According to LC-ωPBE-D3(BJ)/SMD//B3LYP-D4, the InF2(H2O)-NHIn(OH)2(H2O) + H2O2(aq) In-N bond-cleavage step without O-O scission, on a cluster model of InN (3 further explicit waters, etchant at 1 mol/L, a path on which the metal first binds the new group) (remark: this method missed its lab check; the change with temperature is unreliable; the metal has fewer neighbors than in many solids, so may react far more easily than its film; the metal may hold too few waters; ωB97M-V's barriers on metals are below measured ones; forms with a further bridge, which can be much lower, were left out) has a decadic logarithm of the Eyring–Polanyi rate per bond in s⁻¹ at 80 °C with etchant at 1 mol dm⁻³ of 2.2. At the r2SCAN-D4/SMD//B3LYP-D4 level, the aqueous cleavage of the Si-O bond of SiF3-OAl(OH)3⁻ (a cluster model of a silicate of Al) by HF with H3O⁺ (3 further explicit waters, etchant at 1 mol/L, its parts already together, associative path) (remark: this method missed its lab check; the change with temperature is unreliable; the metal has fewer neighbors than in many solids, so may react far more easily than its film; the metal may hold too few waters; forms with a further bridge, which can be much lower, were left out) shows a log₁₀(k_TST/s⁻¹) per bond (80 °C, [preassociated etchant] = 1 M) of 6.8.